Calculated properties

When TaNb3Ru12 (space group Im-3m) is calculated with r2SCAN, the volume is 14.5 Å³/atom.

When a neutral Rh vacancy (next to 2 Ni and 10 Rh) in Rh7Ni (space group Fm-3m) (32-atom cell) is calculated with OFR2, the density of states within about 0.4 eV of the Fermi level is 1.427 states/eV per atom, the spin polarisation near the Fermi level is -1.70 % and the largest spin moment on one atom is 0.832 μB.

When a neutral native La interstitial in CaLa2RuO6 (space group P21/c, #14) (vs. pure elements, 40 atoms/cell) is calculated with BEEF-vdW (remark: doubtful: it includes the strain energy of another functional's geometry), the formation energy is 2.88 eV.

We ran r2SCAN on a (100) film of CaMgPt2Al (about 10 Å thick, with Zn for the outermost Al) (remark: doubtful) and found that its density of states within about 0.2 eV of the Fermi level is 0.393 states/eV per atom.